Q: What does DFT-LDA give for C10H4Cl2N4Se4 (P21/c) (on the lattice of C10H4Cl2N4S4)?
A: The directionally averaged hole effective mass (harmonic mean) is 1.951 m_e.

Task: estimate the GGA-PBEsol result for CdMg5SSe5 (P3m1).
Answer: directionally averaged hole effective mass (harmonic mean) 0.537 m_e

Task: estimate the TPSS result for tetragonal LaVO4 (uniaxially strained by -1% along [100]) (remark: doubtful).
Answer: directionally averaged hole effective mass (harmonic mean) 1.515 m_e

Q: What does rev-vdW-DF2 give for W2VReS8 (Imm2)?
A: The directionally averaged hole effective mass (harmonic mean) is 0.820 m_e.

Q: What does r²SCAN give for LaCrS3 (R-3)?
A: The directionally averaged hole effective mass (harmonic mean) is 0.294 m_e and the maximum spin magnetic moment on a single atom is 2.946 μ_B.

Q: What does rVV10 give for Ne (Im-3m) (remark: doubtful: two programs disagree under rVV10)?
A: The directionally averaged hole effective mass (harmonic mean) is 5.552 m_e.

Q: What does GGA-PBEsol give for ScTaO4 (P21) (+1.5% shear strain between [100] and [010]) (remark: doubtful)?
A: The directionally averaged hole effective mass (harmonic mean) is 3.381 m_e.

Q: What does HSE06+D3(BJ) give for 1T-Gd2CCl2 (P-3m1) (remark: doubtful)?
A: The directionally averaged hole effective mass (harmonic mean) is 1.029 m_e.

Task: estimate the r2SCAN+D3(BJ) result for AlBiO3 (C2/m) (+1% isotropic strain within the (001) plane) (remark: doubtful).
Answer: directionally averaged hole effective mass (harmonic mean) 2.986 m_e

Task: estimate the r2SCAN+D3(BJ) result for C3H3BrN2O3 (P21/m) (+0.5% isotropic strain within the (100) plane) (remark: doubtful).
Answer: directionally averaged hole effective mass (harmonic mean) 2.825 m_e

Task: estimate the TASK result for CaPbTeO6 (P312).
Answer: directionally averaged hole effective mass (harmonic mean) 4.218 m_e

Q: What does rev-vdW-DF2 give for SrBi2O4 (C2/m) (remark: doubtful)?
A: The directionally averaged hole effective mass (harmonic mean) is 2.236 m_e.

Q: What does r²SCAN give for LiCa4TaNb2O12 (I4/mmm) (remark: doubtful)?
A: The directionally averaged hole effective mass (harmonic mean) is 1.315 m_e.

Q: What does TASK give for LiNbO3-type ZnGeO3 (P = 1.5 GPa)?
A: The directionally averaged hole effective mass (harmonic mean) is 2.449 m_e.

Q: What does r²SCAN give for Rb5RhTeO2 (P4/mmm) (remark: doubtful)?
A: The directionally averaged hole effective mass (harmonic mean) is 3.779 m_e.

Q: What does rSCAN give for Ge6SnSi3C6 (Pm) (-1% isotropic strain within the (001) plane) (remark: doubtful)?
A: The directionally averaged hole effective mass (harmonic mean) is 0.472 m_e.